Computed values

We ran transition-state theory on rev-vdW-DF2//r²SCAN+rVV10 on the reaction O-H* + B2H6 → O-B2H5* + H2 on OH-terminated amorphous HfO2 (6.7 OH nm⁻²) (A = 1.19 nm², P = 10 Pa) (remark: this method missed its lab check on sticking probabilities; a lower path may exist; one patch of a glass that a learned potential made; other bonds change too) and found that its k_B T² d ln k/dT for the reaction from the adsorbed state at 250 °C is 0.55 eV, its log k (base 10, k in s⁻¹) for the surface reaction from the adsorbed state at 250 °C is 5.5, its common logarithm of the rate coefficient for the reverse process (per second) at 250 °C is 1.9 and its log10 of the reactive sticking coefficient at 250 °C is -6.1.

When the reaction Ru(tmm)(CO)3 → Ru(tmm)(CO)2* + CO* (and then CO leaves to the gas; Ru(tmm)(CO)3 = tricarbonyl(trimethylenemethane)ruthenium) on half-monolayer Cl adsorbed in the fourfold hollows of Cu(100) (c(2×2) overlayer) (A = 1.01 nm², P = 10 Pa) is calculated with transition-state theory on rev-vdW-DF2//r²SCAN+rVV10 (remark: this method missed its lab check on sticking probabilities; a higher saddle may lie on the way), the k_B T² d ln k/dT for the reaction from the adsorbed state at 250 °C is 1.99 eV, the log k (base 10, k in s⁻¹) for the surface reaction from the adsorbed state at 250 °C is -6.1, the common logarithm of the rate coefficient for the reverse process (per second) at 250 °C is 6.2 and the log10 of the reactive sticking coefficient at 250 °C is -20.3.

When the reaction C10H23Si* + H2 → C10H24Si + H* at a full inhibitor layer of (dimethylamino)dimethyl(octyl)silane (bound by SiMe2(nOct)(NMe2) + H* → SiC10H23* + C2H7N; 0.7 per nm²) on methylated a-SiO2 slab modeling SiOCH, bearing 2.8 Si-CH3 groups and 1.4 OH groups per nm² (A = 1.45 nm², P = 10 Pa) is calculated with transition-state theory on ωB97M-V//r²SCAN+rVV10 (remark: r2SCAN+rVV10 missed its lab check on layers' densities and losses; crowded by its periodic images; one patch of a glass that a learned potential made; the slab may have a lower form), the k_B T² d ln k/dT for the reaction from the adsorbed state at 250 °C is 2.75 eV, the log k (base 10, k in s⁻¹) for the surface reaction from the adsorbed state at 250 °C is -15.5, the common logarithm of the rate coefficient for the reverse process (per second) at 250 °C is -4.2 and the log10 of the reactive sticking coefficient at 250 °C is -28.4.

When the reaction [C4H10N]* + Mo(CO)6 → [C4H10N]Mo(CO)5* + CO at a full inhibitor layer of butylamine (bound by BuNH2 → C4H10N* + ½ H2; 5.6 per nm²) on clean TiN(100) (A = 1.78 nm², P = 10 Pa) is calculated with transition-state theory on rev-vdW-DF2//r²SCAN+rVV10 (remark: not checked against measurements; from a constrained structure, not a true saddle; its electronic state is in doubt; with estimated vibrations), the k_B T² d ln k/dT for the reaction from the adsorbed state at 250 °C is 4.06 eV and the log k (base 10, k in s⁻¹) for the surface reaction from the adsorbed state at 250 °C is -28.5.

When the reaction Ru(EtCp)2 → C14H17Ru* + H* (by C-H scission, on the surface's metal atoms; Ru(EtCp)2 = bis(ethylcyclopentadienyl)ruthenium) at a full inhibitor layer of aniline (bound by aniline → C6H6N* + ½ H2; 4.0 per nm²) on O-precovered Ru(0001) (θ = 0.25 ML, hcp hollows, 2×2 structure) (A = 1.76 nm², P = 10 Pa) is calculated with transition-state theory on rev-vdW-DF2//r²SCAN+rVV10 (remark: not checked against measurements; with estimated vibrations), the k_B T² d ln k/dT for the reaction from the adsorbed state at 250 °C is 1.97 eV, the log k (base 10, k in s⁻¹) for the surface reaction from the adsorbed state at 250 °C is -4.9, the common logarithm of the rate coefficient for the reverse process (per second) at 250 °C is 7.9 and the log10 of the reactive sticking coefficient at 250 °C is -18.5.

When the reaction C8H18O3P* + H2 → OctPO3H2 + H* at a full inhibitor layer of octylphosphonic acid (bound by OctPO3H2 → PC8H18O3* + ½ H2; 5.4 per nm²) on clean (110) facet of W (A = 1.48 nm², P = 10 Pa) is calculated with transition-state theory on r²SCAN+rVV10 (remark: this method missed its lab check on layers' densities and losses), the k_B T² d ln k/dT for the reaction from the adsorbed state at 250 °C is 1.05 eV, the log10 of the frequency factor for reaction of the adsorbed molecule in s⁻¹ at 250 °C is 12.8, the log k (base 10, k in s⁻¹) for the surface reaction from the adsorbed state at 250 °C is 2.6, the k_B T² d ln k_des/dT for the gaseous product at 250 °C is 2.01 eV, the log10(A_des / s⁻¹) for the gaseous product at 250 °C is 24.0 and the log10 of the desorption rate constant of the gaseous product in s⁻¹ at 250 °C is 4.7.